Simulation summary

N12 predicts that P substituting for O (next to 3 Sn) in Mn2Sn3O8 (C2/m) (1 in 16) has a total spin magnetic moment of the cell of 19 μ_B and a largest local spin magnetic moment μ_spin of 4.414 μ_B.

r²SCAN gives a neutral Ca vacancy in BaCaBiBr (R-3m) (32-atom cell) a total spin magnetic moment of the cell of 2 μ_B and a largest local spin magnetic moment μ_spin of 0.297 μ_B.

TM predicts that a fluorine dopant on an oxygen site (site 2 of 3) in kagome-staircase nickel orthovanadate (1 in 16) (remark: doubtful) has a total spin magnetic moment of the cell of 11 μ_B and a largest local spin magnetic moment μ_spin of 1.576 μ_B.

TM gives an indium dopant on a silicon site in tetragonal ordered Ge₀.₅Si₀.₅O₂ (I4̄) (20% In) a total spin magnetic moment of the cell of 1 μ_B and a largest local spin magnetic moment μ_spin of 0.154 μ_B.